Q: What does HSE06 hybrid DFT give for a disordered solid solution of Bi2O2Te0.875Se0.125 [I4/mmm, No. 139]?
A: The energy gap to the conduction band edge at the zone-boundary point k = (0.5, 0.5, 0) is 0.53 eV.

Task: estimate the HSE06 hybrid DFT result for a disordered solid solution of Cu2HgSnTe3.6S0.4 [I-42m, No. 121].
Answer: energy gap to the conduction band edge at the zone-boundary point k = (0.5, 0.5, 0) 0.47 eV

Q: What does HSE06 hybrid DFT give for a disordered solid solution of Sr2Mg0.25Ca0.75WO6 [I4/m, No. 87] (remark: The cell didn't keep the structure that is given, since the atoms of one kind of site moved 0.35 Å together, so its values are those of a distorted form)?
A: The energy of the lowest conduction band near the k-point (0.32, 0.34, 0) above the valence-band top is 4.68 eV, the energy of the lowest conduction band near the k-point (0.17, 0.17, 0) above the valence-band top is 4.83 eV and the E_g to the CB edge at Γ is 4.86 eV.

Q: What does HSE06 hybrid DFT give for a disordered solid solution of ZrSe0.333S2.667 [P21/m, No. 11]?
A: The energy gap to the conduction band edge at the zone-boundary point k = (0.5, 0, 0) is 2.22 eV and the energy gap to the conduction band edge at the zone-boundary point k = (0.5, 0, −0.5) is 2.35 eV.